First-principles data

With GGA-PBEsol, we obtain for At3 K1 Rb2 (P$\bar{3}$m1) a Debye temperature from elastic wave velocities of 91.86 K.
With HISS, we obtain for IrPt3Ni3 (R-3) a magnetic moment per atom of 0.80 μB per atom.
With optB86b-vdW, we obtain for a substitutional Ag impurity at the Rh site (AgRh) in Ca2 Pd1 Rh1 Sn4 (Amm2) (1/4 substitution) a D(E) averaged from about 0.4 eV below to about 0.4 eV above E$_F$ of 0.379 states/eV per atom.
With evGW@r2SCAN, we obtain for N2 S1 Ti2 (Cmc2$_1$) a calculated VBM–CBM gap of 3.23 eV.
Calculations on Co3 Ni1 (R$\bar{3}$m) with r2SCAN meta-GGA yield a ΔH$_f$ of -0.01 eV/atom.
Calculations on Hg1 Pb7 Te8 (Pmmm) with GGA-PBEsol yield a calculated energy gap between occupied and unoccupied states of 0.033 eV and a calculated largest E$_g$ near the Fermi energy of 0.238 eV.
Calculations on C1 N2 Nb3(001) surface (Immm) (film thickness 9.4 Å) with GGA-PBEsol yield a D(E) averaged from about 0.2 eV below to about 0.2 eV above E$_F$ of 0.481 states/eV per atom.
Calculations on a (100) film of Y2Au2Pb (about 8 Å thick, with Cu for the outermost Au) with HSE06 hybrid DFT (remark: doubtful: this k-mesh is coarse for a metal) yield a work function φ of 3.43 eV.
With TASK, we obtain for NaAlSnPbO6 (R3) an electron effective mass m* of 0.34 m_0.
With r2SCAN meta-GGA, we obtain for Au1 In1 Zr1(11$\bar{2}$0) surface (P6$_3$mc) (film thickness 11.4 Å) an average nearest-neighbor distance of 2.760 Å, a geometric slab thickness excluding atomic radii of 9.796 Å and a smallest interatomic separation of 2.690 Å.
With r2SCAN meta-GGA, we obtain for Ca1 H4 Pt1(100) surface (Immm) (film thickness 9.6 Å) an ionization potential of 5.29 eV.
Calculations on a (101) film of Cu3 O6 Sr2 Y1 (film thickness ~11 Å, plane indexed on the ordered lattice) with HSE06 hybrid DFT (remark: doubtful) yield a work function φ of 3.74 eV.